Computed values

## Sc₅GaTe₄ (R3̄m, #166)
r²SCAN+rVV10 results
density: 5.45 g/cm³
energy above competing phases: 56 meV/atom
cohesive energy: 4.60 eV/atom
states at Fermi level: 0.59 per eV per atom

## Sr₃PtSn₃ (C2/m, #12)
DFT-r2SCAN results
density: 6.37 g/cm³
energy above competing phases: 14 meV/atom
cohesive energy: 3.82 eV/atom
states at Fermi level: 0.33 per eV per atom

## ScCu₂Zn₄ (I4/mmm, #139)
DFT-r2SCAN results
density: 7.24 g/cm³
energy above competing phases: 17 meV/atom
cohesive energy: 2.77 eV/atom
states at Fermi level: 0.32 per eV per atom

## AlGeTe3 (P-31m)
r²SCAN+rVV10 results
density: 5.37 g/cm³
energy above competing phases: -2 meV/atom
cohesive energy: 3.36 eV/atom